Calculated properties

DFT-PBEsol run on SnCdBr6 in P-3 finished: hole eff. mass (directional harmonic avg.) = 1.576 m_0, ΔE vs. R-3 order = -4.367 meV per atom
DFT-PBEsol run on ordered CoSi0.5Ge0.5 in Cm, -0.8% uniaxial deformation along [001] finished: mean atomic volume = 12 Å3/atom